Computed values

| compound | case | theory | remark | reaction energy of the ligand's uptake [eV] |
|---|---|---|---|---|
| fluorinated anatase TiO2(101) at 10.3 F/nm² | reaction Ti(HCOO)* + F* + HCOOH(g) → Ti(HCOO)2* + HF(g) at a top Ti atom (originally bonded to 4 O and 2 F), surface area of 1.16 nm² per cell | HSE06-D3(BJ)//r2SCAN+rVV10 | not checked against measurements | 0.46 |
| α-PdCl2 (110) | reaction Pd(OCH3)* + Cl* + CH3OH(g) → Pd(OCH3)2* + HCl(g) at a top Pd atom (originally bonded to 4 Cl), surface area of 1.55 nm² per cell | r2SCAN+rVV10 | not checked against measurements | 0.71 |
| α-AlF3(01-12) carrying one AlF3 adspecies | reaction Al(OiPr)* + F* + iPrOH(g) → Al(OiPr)2* + HF(g) at the added Al atom (originally bonded to 5 F), surface area of 1.92 nm² per cell | HSE06-D3(BJ)//r2SCAN+rVV10 | not checked against measurements | -0.10 |
| a-HfOF2 | reaction Hf(CO)* + CO(g) → Hf(CO)2* at a top Hf atom (originally bonded to 6 F), surface area of 1.39 nm² per cell | ωB97M-V//r2SCAN+rVV10 | not checked against measurements; a state may be metastable; one site of one small amorphous model | -0.26 |
| NiF2 (110) | reaction Ni* + PMe3(g) → Ni(PMe3)* at a top Ni atom (originally bonded to 5 F), surface area of 1.20 nm² per cell | HSE06-D3(BJ)//r2SCAN+rVV10 | not checked against measurements | -2.07 |
| amorphous ZrF4 | reaction Zr* + F* + H2(g) → ZrH* + HF(g) at a top Zr atom (originally bonded to 6 F), 1.39 nm² cell | r2SCAN+rVV10 | not checked against measurements; one site of one small amorphous model | 2.08 |
| β-PbF2(111) | reaction Pb(CH3)* + F* + CH4(g) → Pb(CH3)2* + HF(g) at a top Pb atom (originally bonded to 7 F), 1.35 nm² cell | rev-vdW-DF2//r2SCAN+rVV10 | not checked against measurements; may include a rearrangement of the surface | 1.82 |
| CuBr (110) | reaction Cu(PMe3)* + PMe3(g) → Cu(PMe3)2* at a top Cu atom (originally bonded to 3 Br), surface area of 1.78 nm² per cell | HSE06-D3(BJ)//r2SCAN+rVV10 | not checked against measurements; a state may be metastable; the whole slab distorted, so it may not be the real surface | -1.08 |